DFT results

* amorphous In2O3, O atom (neighbours In at 2.05 Å (which has 4 O), In at 2.14 Å (4 O), In at 2.24 Å (6 O), In at 2.51 Å (6 O); 1.92 Å from the defect) at an O vacancy with one H 3.8 Å away (charge -1; as H on metal; the missing O was bonded to 3 In; the metals nearest to the vacant site are In at 1.8 Å, In at 1.9 Å, In at 2.2 Å, In at 3.5 Å and In at 3.5 Å): HSE06 ΔSCF on r²SCAN geometries (remark: not checked against measurements; a learned potential made the glass; it may ionize in a larger cell; metals trap two of the electrons, and in HSE06 such forms are almost never as stable as charge +1; without the cell's charged background, about 0.2 eV higher per unit of positive charge) core-electron binding energy shift ΔCEBE of O 1s from the O mean in the defect-free film -0.34 eV
* amorphous In-Zn oxide (In:Zn = 5:1), H atom (of a hydroxyl; nearest O at 0.972 and 2.27 Å; its O has In at 2.22 Å (which has 6 O), In at 2.29 Å (5 O), In at 2.40 Å (6 O)) at interstitial H (charge -1; as a hydroxyl; nearest metals Zn at 2.6 Å, In at 2.6 Å, In at 2.7 Å, In at 2.8 Å and In at 2.8 Å): r²SCAN (remark: such values missed their lab check, which had only other elements; a learned potential made the glass; it may ionize in a larger cell; metals trap two of the electrons, and in HSE06 such forms are almost never as stable as charge +1; includes a lasting rearrangement of the glass) quadrupolar coupling C_Q(²H) 0.278 MHz, quadrupole asymmetry parameter η 0.02
* EtCp adsorbed on Si-terminated NiSi2(111) precovered with 13.0 Si per nm², 1.15 nm² cell: RPBE//rev-vdW-DF2 (remark: the same calculation in rev-vdW-DF2 missed its lab check on clean surfaces) reaction energy of formation from gaseous CH<sub>4</sub> and gaseous H<sub>2</sub> 8.35 eV, adsorption energy penalty vs. the clean surface (positive = weaker binding) 0.32 eV
* reaction Ti(N(CH3)2)2Cl2* → Ti(N(CH3)2)2Cl* + Cl* on Si-terminated C54-TiSi2(111) precovered with 13.9 H per nm², supercell area of 1.36 nm²: optB88-vdW//rev-vdW-DF2 (remark: the same calculation in rev-vdW-DF2 missed its lab check on clean surfaces' barriers; the surface itself rearranges; may include a further rebuilding of the surface) activation energy (E<sub>a</sub>) relative to the adsorbed reactant state 0.98 eV
* rhombohedral Sb<sub>2</sub>Te<sub>3</sub> (R-3m), tetradymite structure, uniaxial tensile stress along [10-10]: r²SCAN+rVV10 (remark: past the first instability in r2SCAN+rVV10) gap between the layers (at 7.5% tensile strain) 2.789 Å, gap between the layers (at 10% tensile strain) 2.700 Å, gap between the layers (at 11.2% tensile strain) 2.662 Å, gap between the layers (at 12.5% tensile strain) 2.618 Å, gap between the layers (at 15% tensile strain) 2.544 Å, gap between the layers (at 17.5% tensile strain) 2.473 Å
* reaction Zr(CH3O)(MeCp)2(CH3)* → Zr(CH3O)(MeCp)2(CH2)* + H* on Al-terminated D023-ZrAl3(110): harmonic transition-state theory on r²SCAN+rVV10//rev-vdW-DF2 (remark: the same calculation in rev-vdW-DF2 missed its lab check on barriers) log10 of the forward rate coefficient in s⁻¹ at 200 °C 6.5, log10 of the forward rate coefficient in s⁻¹ at 300 °C 7.6, log10 of the forward rate coefficient in s⁻¹ at 400 °C 8.3, log10 of the reverse rate constant in s⁻¹ at 300 °C, per site at unit coverages 0.5, log10 of the reactive uptake coefficient per gas-surface collision at T = 300 °C -0.7
* Ti(CH<sub>3</sub>)Cl<sub>3</sub>* + H* → TiCl<sub>3</sub>* + CH<sub>4</sub>* on Ti<sub>5</sub>Si<sub>3</sub>(0001) (Si/Ti termination): rev-vdW-DF2 (remark: this method missed its lab check; the program warned about an electronic state; a much lower path may exist) activation barrier from reactants adsorbed at infinite separation 1.96 eV
* m-Hf<sub>0.5</sub>Zr<sub>0.5</sub>O<sub>2</sub> (-111) slab in vacuum (P21/c, 6 cation layers), Hf and Zr in alternate planes, bare, doped with 1 Ta for Hf and 1 N for O per 44 Å² cell, dopants in the second cation layer: r²SCAN+rVV10 (remark: not checked against measurements) average effective coordination number of Ta 6.8, average Ta bond length 2.066 Å, average Bader charge of Ta 2.92 e, mean N–cation coordination number 4, average N bond length 2.130 Å, average Bader charge of N -1.63 e
* hexagonal Hf (P6<sub>3</sub>/mmc), lithium impurity atoms dissolved: PBEsol on r²SCAN geometries (remark: the same calculation in r2SCAN missed its lab check on differences between solutes) equilibrium activation enthalpy of vacancy-assisted diffusion, with its most stable site as the zero of energy 3.17 eV
* interstitial Cl in amorphous In-Ga-Zn-O with an In:Ga:Zn atomic ratio of 5:1:6, where at net charge -1 it sits as a chloride ion forming 2.34 Å, 2.43 Å and 2.51 Å Cl–Zn bonds, electron chemical potential at the CBM, referred to (1/2)Cl<sub>2</sub>: r²SCAN (remark: a learned potential made the glass; not checked against measurements; one site in one model; includes a lasting rearrangement of the glass) E<sub>form</sub>, charge state -1 -1.08 eV
* reaction GeH<sub>2</sub>(GeH<sub>3</sub>)-GeH<sub>3</sub> + OH⁻ (Ge-Ge cleavage, aqueous, Ge cluster model), direct reaction in 1 M etchant without forming an adduct, 6 extra explicit solvent waters: ωB97M-V/C-PCM//B3LYP-D4 (remark: this method missed its lab check; the change with temperature is unreliable; ωB97M-V's barriers for Ge and SiGe are far above those from measured etch rates) log10 of the Eyring rate constant per bond (s⁻¹) at 80 °C and 1 M etchant -4.8
* subsurface interstitial H under the ferromagnetic Ni(100) surface, H areal density 1.8 nm⁻², energetically preferred site between 2.15 and 4.3 Å deep: rev-vdW-DF2 z(H) − z(top atoms of clean surface) -3.44 Å, d<sub>min</sub>(H–Ni) 1.78 Å, partial charge on H from Bader analysis -0.17 e, change in the slab's total magnetization -0.5 Bohr magnetons
* gaseous RuH(acac)2, acac: acetylacetonate: ωB97X-D3(BJ) permanent dipole moment 0.69 D
* orthorhombic HfO<sub>2</sub> (Pca2<sub>1</sub>), defect pair of a substitutional tantalum impurity at the hafnium site and a substitutional lanthanum impurity at the hafnium site, charge -3, spin 1/2, about C1 symmetry, nucleus: O with 1 Ta at 2.00 Å, 1 Hf at 2.04 Å and 1 La at 2.45 Å, 2.0 Å from the atom with the most spin: HSE (remark: the electron may be partly the host's own) isotropic hyperfine interaction with the oxygen-17 nucleus -1.24 MHz, anisotropic part b of the ¹⁷O hyperfine interaction (A∥ = a<sub>iso</sub> + 2b) -6.75 MHz, ¹⁷O quadrupole coupling constant 2.06 MHz, η 0.37, atomic spin population (Voronoi partitioning) 0.060 electrons, p contribution to the site's PAW-sphere spin magnetisation 0.022 electrons
* (110)-oriented silicon with hydrogen surface termination outside the reaction site, band of the symmetric Sn-Cl stretch of Cl bonded to Sn (mixed with the motion of the slab's own bonds; 2 modes per cell) at the reacting site after the step SnCl4(g) → SnCl3* + Cl* (at two bonded surface atoms (bare Si and bare Si)), 1.3 nm² surface cell: rev-vdW-DF2 (remark: not checked against measurements; the product may have lower forms; less sure, as it couples to atoms that were held) per-cell infrared absorption intensity for light polarized normal to the surface 14 km/mol
* fluorine substituting for oxygen in amorphous indium zinc oxide with In:Zn = 1:5, at an O position whose bonds measured 1.98 and 2.01 Å to Zn and 2.16 and 2.23 Å to In before the defect was created: DD-PBE0 (remark: a learned potential made the glass; not checked against measurements; one site in one model) Fermi level, counted upwards from the conduction band minimum, at which the ion takes two electrons and parts into a neutral O vacancy and a distant ion (charge +1) 0.31 eV
* porous OSG (SiCOH) with CH3/Si = 2/3 (Si<sub>27</sub>C<sub>18</sub>O<sub>45</sub>H<sub>54</sub> cell), reaction Si-CH3 + CH3OH → Si-OCH3 + CH4 of one molecule with one Si-CH3 bond, at one 1.85 Å bond picked for a low product, with the attacked Si bonded to 3 O and 1 C, and the leaving C to 3 H and 1 Si at angles of 111°, 111° and 112° to the bond, at the transition state: r²SCAN+rVV10 (remark: the glass is a bond-switching model) imaginary frequency ν‡ with the rest of the glass network frozen 960 cm⁻¹, interatomic distance from the attacked Si center to the leaving-group C 2.19 Å, d(Si–O) between the attacked atom and the O from the molecule 1.89 Å, distance d(O–H) between the molecule's O and the H being transferred 1.29 Å, internuclear distance r from the migrating H to the leaving-group C 1.30 Å
* HfZrO4 (Pc), C on O's site next to C on O's site, polar orthorhombic phase, Hf and Zr in alternate (001) planes, charge -1, spin 1/2, on the O site with 2 Hf and 2 Zr at a mean 2.19 Å and the O site with 2 Hf and 2 Zr at a mean 2.19 Å, about C1 symmetry, nucleus: O with 2 Hf at 2.06 to 2.13 Å and 1 Zr at 2.16 Å, 4.56 Å from the atom with the most spin: HSE (remark: this charge is never the stable one) oxygen-17 hyperfine interaction tensor eigenvalue closest to zero -5.29 MHz, ¹⁷O principal hyperfine coupling constant (middle by magnitude) -5.37 MHz, ¹⁷O principal hyperfine coupling constant (largest in magnitude) -8.94 MHz, core spin-polarisation contribution to A<sub>iso</sub>(¹⁷O) 0.85 MHz
* amorphous Ga-Zn oxide (Ga:Zn = 1:5), O atom (bonded to 1 Ga and 2 Zn at 1.79 to 1.90 Å), defect-free, quenched sample 4: r²SCAN with semicore states (remark: such values missed their lab check; a learned potential made the glass) ¹⁷O C_Q 5.15 MHz
* monoclinic InGaZnO<sub>4</sub> (P2/m), defect pair of a zinc-site vacancy and a substitutional nitrogen impurity at the oxygen site, no cation disorder, O site with first shell of 2 Ga + 2 Zn at mean distance 1.99 Å, net spin moment 2 μB in charge state +1 and 1 μB in charge state 0: HSE (remark: one charge is never the lowest (negative U)) trap level E<sub>t</sub> − E<sub>v</sub> (+1/0) 2.33 eV, trap depth E<sub>c</sub> − E<sub>t</sub> (+1/0) 0.69 eV
* V2N (P-31m), Rh migration by the vacancy mechanism, on V's site, paired with a vacancy of V: optB86b-vdW on r²SCAN geometries (remark: the same calculation in r2SCAN missed its lab check) diffusion activation energy at constant vacancy concentration 2.24 eV
* reactant complex of the gas-phase oxidative addition Rh(C2H4)Cp + HBr → RhH(C2H4)CpBr, spin multiplicity 1: PBE0-D3(BJ)//ωB97X-D3(BJ) (remark: not checked against measurements) H − H(separated reactants) at 298 K -58.6 kJ/mol
* α-Al<sub>2</sub>O<sub>3</sub> (R-3c), substitutional platinum impurity at the aluminum site, charge +2, spin 1/2, about C1 symmetry, nucleus: O with 3 Al at 1.87 to 2.02 Å and 1 Pt at 1.96 Å, 1.96 Å from the atom with the most spin, mean of 2 alike: HSE oxygen-17 hyperfine interaction tensor eigenvalue closest to zero 2.56 MHz, ¹⁷O principal hyperfine coupling constant (middle by magnitude) 3.51 MHz, ¹⁷O principal hyperfine coupling constant (largest in magnitude) -18.1 MHz, core spin-polarisation contribution to A<sub>iso</sub>(¹⁷O) 5.08 MHz
* interstitial F in amorphous Ga-Zn oxide (Ga:Zn = 1:1), mean over 4 sites with 3 Zn around the defect's anion, Fermi level at the conduction band minimum, against ½F2: HSE (remark: a learned potential made the glass; not checked against measurements) E<sub>form</sub>, charge state -1 -3.67 eV